DFT results

Within r²SCAN, Ga4SiO8 (space group C2/m) (+1.5% biaxial strain in the (001) plane) is found to have an energy relative to the unstrained cell of 5.206 meV/atom and a mean in-plane stress, positive in tension of 5.274 GPa.
Ag4KCsRb2S4 (space group C2/m, #12) (biaxially strained by -1% in the (100) plane) was studied in r²SCAN, where its energy relative to the unstrained cell equals 1.867 meV/atom and its mean in-plane stress, positive in tension equals -1.117 GPa.
Within r²SCAN, Na2H2ClF3 (space group Pm, #6) (biaxially strained by +4.5% in the (001) plane) is found to have an energy relative to the unstrained cell of 6.759 meV/atom and a mean in-plane stress, positive in tension of 1.603 GPa.
AlInLi2SeS3 (space group P1, #1) ((001) plane strained biaxially by +1.6%, remaining dimensions unchanged) was studied in PET-MAD-S 1.6 (machine-learned potential), where its energy relative to the unstrained cell equals 2.946 meV/atom and its mean in-plane stress, positive in tension equals 1.286 GPa.
Within SevenNet-0 (machine-learned potential), Pt2PdSrO6 (space group Cmmm, #65) (biaxially strained by +4.5% in the (100) plane) is found to have an energy relative to the unstrained cell of 41.17 meV/atom and a mean in-plane stress, positive in tension of 11.47 GPa.
Within PET-OMat-S (machine-learned potential), CuCa2O3 (space group Immm, #71) (under uniaxial strain of -3% in the [100] direction) is found to have an energy relative to the unstrained cell of 6.059 meV/atom and a uniaxial stress, positive in tension of -5.207 GPa.
Within PET-OMat-S (machine-learned potential), zinc-blende ZnTe (under uniaxial strain of +1.2% in the [001] direction) is found to have an energy relative to the unstrained cell of 0.491 meV/atom and a uniaxial stress, positive in tension of 0.409 GPa.
Within EAM (force field), FePt2Ni (space group P4/mmm) (+0.5% biaxial strain in the (001) plane) is found to have an energy relative to the unstrained cell of 0.225 meV/atom and a mean in-plane stress, positive in tension of 0.553 GPa.